hexagonal KCuTe (No. 194), temperature: 300 by r2SCAN+rVV10 → lattice thermal conductivity along [001] at 300 K obtained by solving the BTE with r2SCAN force constants 1.27 W/m-K